PBE run on MnP-type WP (Pnma), (100) surface, 11.5 Å film finished: density of states within about 0.2 eV of the Fermi level = 0.487 states/eV per atom
PBEsol run on AuFeTe2(10-10) surface (P-3m1), 3.6 Å film (remark: doubtful) finished: density of states within about 0.2 eV of the Fermi level = 1.478 states/eV per atom
PBE run on ZrTi2N3(010) surface (Immm), 4.4 Å film finished: density of states within about 0.2 eV of the Fermi level = 0.547 states/eV per atom
PBEsol run on TiNiSi2, (100) film, about 8 Å thick (on the ordered crystal's own axes) finished: density of states within about 0.2 eV of the Fermi level = 0.454 states/eV per atom
rVV10 run on Fe2SSe (P2_1/m) (remark: doubtful) finished: density of states within about 0.2 eV of the Fermi level = 0.646 states/eV per atom
PBE run on HfZr(11-20) surface (P-6m2), 7.9 Å film (remark: doubtful) finished: density of states within about 0.2 eV of the Fermi level = 0.923 states/eV per atom
PBE run on Ba4Sr (I4/m) finished: density of states within about 0.2 eV of the Fermi level = 1.222 states/eV per atom, shear modulus (Hill average) = 13.81 GPa, Young's modulus (Hill average) = 33.01 GPa, elastic constant C11 = 35.94 GPa, elastic constant C12 = 7.09 GPa, elastic constant C13 = 11.10 GPa
PBE run on ε-Ti2N(100) surface, 12.4 Å film finished: density of states within about 0.2 eV of the Fermi level = 0.890 states/eV per atom
r2SCAN+rVV10 run on HfTeS2 (P2_1/m), 2D sheet, 2 layers finished: density of states within about 0.2 eV of the Fermi level = 0.105 states/eV per atom
LDA run on GeSb2Te4(10-11) surface (R-3m), 7.3 Å film (remark: doubtful: the average over energy may be far from the value at the Fermi level itself, and can even change the other way) finished: density of states within about 0.2 eV of the Fermi level = 0.541 states/eV per atom
r²SCAN run on La2Ni2I (P-6m2) finished: density of states within about 0.2 eV of the Fermi level = 0.882 states/eV per atom
PBEsol run on Ag, (0001) film, about 10 Å thick, with Al for the outermost Ag finished: density of states within about 0.2 eV of the Fermi level = 0.362 states/eV per atom